First-principles data

r²SCAN predicts that the titanium-containing Σ = 3 (112)[11̄0] symmetrical tilt boundary in face-centred cubic Rh (1.41 solute atoms/nm²) (remark: this method missed its lab check) has a strongest-binding-site segregation energy, relative to the most stable site in bulk Rh (negative if bound) of -0.10 eV.